Calculated properties

When a wurtzite-phase Al0.67Sc0.33N (0001) layer between two grounded Ti-terminated TiN (111) contacts (8 cation planes thick, zigzag ordering of the rarer cation, rock-salt TiN electrode strained to the film, abrupt single-domain, Nb substituted for all metal of the first electrode plane at the top interface, P oriented toward the top interface) is calculated with PBEsol on r²SCAN+rVV10 geometries (remark: not checked against measurements; the electrode is strained by up to 5.6%), the out-of-plane electric field Ez inside the film (negative if antiparallel to P) is 5.0 MV/cm.
We ran LDA on r²SCAN+rVV10 geometries on the short-circuited TiN(111)/Pca2_1-Hf0.5Zr0.5O2(001)/TiN(111) heterostructure with each electrode terminated by its Ti plane (8 cation planes thick, ordered alloy, rock-salt TiN strained to the film, abrupt single-domain model, polarization relative to cubic fluorite, Al in place of the metal of the electrode's first plane at the top interface, polarized away from the top interface) (remark: not checked against measurements; the film became distorted at an interface) and found that its out-of-plane electric field Ez inside the film (negative if antiparallel to P) is -1.8 MV/cm.